At the r2SCAN level, Na$_2$NbSbO$_6$ (R3, #146) shows a D$_{calc}$ of 4.58 g/cm³, an energy relative to the most stable decomposition products of 44 meV per atom and a cohesive energy (E$_{coh}$) of 5.04 eV atom⁻¹.
At the r2SCAN+U level, BaSrTiF$_6$ (C2/m, #12) shows a D$_{calc}$ of 4.34 g/cm³ and an energy relative to the most stable decomposition products of 59 meV per atom.
At the r2SCAN+rVV10 level, BiBO3 (R-3c) shows a D$_{calc}$ of 6.88 g/cm³, an energy relative to the most stable decomposition products of 27 meV per atom and a cohesive energy (E$_{coh}$) of 5.46 eV atom⁻¹.
At the r2SCAN level, CuCrS2 (R3m) shows a D$_{calc}$ of 4.57 g/cm³, an energy relative to the most stable decomposition products of 10 meV per atom and a cohesive energy (E$_{coh}$) of 4.09 eV atom⁻¹.
At the r2SCAN level, Hf$_2$Ta$_5$W$_6$ (R-3m, #166) shows a D$_{calc}$ of 16.69 g/cm³, an energy relative to the most stable decomposition products of 59 meV per atom, a cohesive energy (E$_{coh}$) of 7.77 eV atom⁻¹ and a N(E$_F$) of 0.44 per eV per atom.
According to r2SCAN+U, Cr$_2$Si$_5$O$_{12}$ (C2, #5) has a D$_{calc}$ of 2.89 g/cm³ and an energy relative to the most stable decomposition products of 77 meV per atom.
According to r2SCAN+rVV10, Sn$_2$Nb$_2$O$_5$ (C2/m, #12) has a D$_{calc}$ of 5.56 g/cm³, an energy relative to the most stable decomposition products of 98 meV per atom, a cohesive energy (E$_{coh}$) of 6.04 eV atom⁻¹ and a N(E$_F$) of 0.17 per eV per atom.
At the r2SCAN level, ZrMo$_2$O$_6$ (P2$_1$/c, #14) shows a D$_{calc}$ of 6.09 g/cm³, an energy relative to the most stable decomposition products of 114 meV per atom and a cohesive energy (E$_{coh}$) of 6.32 eV atom⁻¹.
According to r2SCAN, MoGa$_2$Si (Cmcm, #63) has a D$_{calc}$ of 6.89 g/cm³, an energy relative to the most stable decomposition products of 52 meV per atom, a cohesive energy (E$_{coh}$) of 4.23 eV atom⁻¹ and a N(E$_F$) of 0.21 per eV per atom.
According to r2SCAN, Ti$_4$N$_5$ (I4/m, #87) has a D$_{calc}$ of 4.74 g/cm³, a cohesive energy (E$_{coh}$) of 6.47 eV atom⁻¹ and a N(E$_F$) of 0.223 per eV per atom.
According to r2SCAN+U, NiPd$_2$F$_6$ (P2$_1$/c, #14) has a D$_{calc}$ of 5.50 g/cm³ and an energy relative to the most stable decomposition products of 13 meV per atom.
According to r2SCAN+U, LiTi$_2$O$_4$ (Imma, #74) has a D$_{calc}$ of 3.68 g/cm³ and an energy relative to the most stable decomposition products of 0 meV per atom.